Computed values

| crystal | symmetry | case | theory | atomic volume [Å^3/atom] |
|---|---|---|---|---|
| tetragonal NbNiSi | I4/mmm | - | r²SCAN | 13.5 |
| tetragonal ordered Mg0.2Zn0.8Te | I-4 | - | MACE-MPA-0 (machine-learned potential) | 30.8 |
| trigonal Al2P | P-3m1 | - | DFT-LDA | 16.3 |
| TaAl2 | Cmmm | - | AM05 | 15.7 |
| BaRhIrSi2 | I-4m2 | - | PET-OMat-S (machine-learned potential) | 21.0 |
| orthorhombic Ta3WCo2 | Fmm2 | - | PET-OMat-S (machine-learned potential) | 15.2 |
| orthorhombic cobalt monosilicide | Pnma | uniaxially strained by -0.5% along [010] | OFR2 | 11.3 |
| BaSrAuZn | R3m | - | r²SCAN | 37.4 |
| monoclinic CuBi2ReO6 | C2/m | - | r²SCAN | 13.3 |
| cubic MgPtCuSn | F-43m | - | PET-OMAD-S (machine-learned potential) | 16.1 |
| rhombohedral MgY2GeO6 | R-3 | - | PBEsol+U | 11.0 |
| Cs2La2SSe3 | P3m1 | -0.75% biaxial strain in the (0001) plane | PET-MAD-S 1.6 (machine-learned potential) | 34.7 |
| tetragonal Ba2CuO4 | I4/mmm | - | vdW-DF3-opt2 | 14.9 |
| tetragonal CaAgIn | I4/mmm | - | GGA-PBEsol | 25.3 |
| rhombohedral KScSTe | R3m | - | DFT-LDA | 25.3 |
| tetragonal BeCu2SnTe4 | I-42m | - | HSE | 27.1 |